At the r2SCAN+rVV10 level, the band of the Si-N stretch of NH2 bonded to Si (mixed with the bend of NH bonded to two Si; motion of the slab's own bonds; one mode per cell) at the reacting site after the step N-H* + SiMe2(NMe2)2 → N-SiMe2(NMe2)* + HNMe2 on β-Si3N4(0001) with NH2 and NH coverages of 6.0 and 6.0 nm⁻² (supercell cross-section 1.5 nm²) (remark: such values missed their lab check in r2SCAN+rVV10; the product may have lower forms) shows a harm. freq. of 858 cm⁻¹.
According to PBEsol, the band of the bend of OH bonded to Si (one mode per cell) at the reacting site before the step O-H* + SiMe3(NMe2) → O-SiMe3* + HNMe2 on Si(100)-(2×1):H,OH (one of each per dimer, OH at the same end of every dimer in a row) (supercell cross-section 1.2 nm²) has a harm. freq. of 876 cm⁻¹.
According to PBEsol, the band of the bend of OH bonded to two Hf (mixed with the Hf-O stretch of OH bonded to two Hf; the 3rd highest in wavenumber of 3 such; one mode per cell) at the reacting site before the step O-HfCl3* + H2O → O-HfCl2(OH)* + HCl (earlier: HfCl4 binds at O-H and loses Cl as HCl) on OH-covered monoclinic HfO2(-111) (2.3 terminal OH nm⁻², 2.3 bridging OH nm⁻²) (supercell cross-section 1.3 nm²) (remark: such values missed their lab check in r2SCAN+rVV10) has a harm. freq. of 469 cm⁻¹.
At the rev-vdW-DF2 level, the band of the symmetric Pt-O stretch of O bonded to three Pt (4 modes per cell) on Pt(111), with a quarter layer of O in fcc hollows (2×2) (1.1 nm² cell) (remark: such values missed their lab check in r2SCAN+rVV10) shows an intensity-weighted band center in the harmonic approximation of 483 cm⁻¹.